Calculated properties

formula  space group  system  theory  remark  result
Mo((CH3)3CN)2(N(CH3)2)2 adsorbed on Mo(321) precovered with 3.0 N(CH3)2 per nm²  -  1.67 nm² cell  r2SCAN+rVV10//rev-vdW-DF2  the same calculation in rev-vdW-DF2 missed its lab check on clean surfaces; the program warned about an electronic state; an adsorbed state may be short-lived; it binds differently on the clean surface  adsorption energy relative to that on the clean surface (positive = destabilized) 4.60 eV
the reaction SiCl2F2* → SiCl2F* + F* on Si-terminated HfSi(210) (axes b < c < a)  -  -  RPBE//rev-vdW-DF2  DFT didn't follow the whole path; the reactant is unbound in this method, so this means little  activation energy from the adsorbed reactant 0.44 eV
titanium oxide TiO$_{2}$  P4$_{2}$/mnm  rutile-type structure, in shear on (010) along [001], other stresses relaxed  DFT-r2SCAN  past the first instability in r2SCAN  elastic strain energy per atom at a shear strain of 24.5% 231.5 meV per atom; elastic strain energy per atom at a shear strain of 28% 295.1 meV per atom; elastic strain energy per atom at a shear strain of 31.5% 363.5 meV per atom; elastic strain energy per atom at a shear strain of 33.4% 402.6 meV per atom; elastic strain energy per atom at a shear strain of 35% 434.4 meV per atom; elastic strain energy per atom at a shear strain of 36.8% 469.7 meV per atom
a free-standing (001) film of 6 cation layers cut from polar orthorhombic (Pca21) Hf0.5Zr0.5O2  -  polar axis c, Hf and Zr in alternate planes, 1×2 cell, with 2 × (OH⁻ added on the positive face and H⁺ added on the negative face), doped with 2 La for Hf and 1 O vacancy per 53 Å² cell, dopants in the middle layers  PBEsol on r2SCAN+rVV10 geometries  not checked against measurements; includes a rearrangement of a face  energy to incorporate lanthanum from hexagonal La$_{2}$O$_{3}$ while expelling monoclinic HfO$_{2}$ 0.046 eV per La
surface reaction HCOOH(ads) → COOH(ads) + H(ads) on Ir(211) precovered with 1.6 ethylcyclopentadienyl groups per nm²  -  1.82 nm² cell  RPBE//rev-vdW-DF2  the clean surface's cell may differ in width; the clean surface's value is doubtful  ΔE$_{a}$,app (covered − clean), with gas-phase reference states 0.27 eV
zircon-type HfSiO$_{4}$  -  yttrium-vacancy pair ($\mathrm{Y_{Hf}}$–$\mathrm{V_{O}}$), charge -1, atom: Y with 7 O at 2.22 to 2.40 Å, part of the defect  PBEsol ΔSCF on r2SCAN geometries  such values missed their lab check, which had only other elements  Y 3d core-level shift with respect to Y_Hf in the -1 charge state 0.11 eV
the aqueous equilibrium [WO2(C3H2O4)(OH)(H2O)]⁻ + C3H4O4 ⇌ [WO2(C3H3O4)2(OH)]⁻ + H2O  -  ligand, in any protonation state: malonate  ωB97M-V/SMD//B3LYP-D4 with no outer waters  not checked against measurements, and ωB97M-V/SMD's mean absolute error on binding constants is 9.3 log units  base-10 logarithm of the equilibrium constant at 25 °C -1.1; ΔG° of reaction at 25 °C 6.5 kJ mol⁻¹
amorphous Ga-Zn oxide (Ga:Zn = 1:1)  -  O atom (bonded to 3 Ga; 3.64 Å from the defect) at interstitial H (charge -1; as H on metal; nearest metals Zn at 1.7 Å, Ga at 1.8 Å, Zn at 3.1 Å, Zn at 3.2 Å and Ga at 3.2 Å)  DFT-r2SCAN  such values missed their lab check; a learned potential made the glass; usually not the lowest form at this charge  ¹⁷O quadrupolar coupling constant C_Q 5.41 MHz; EFG asymmetry parameter η 0.57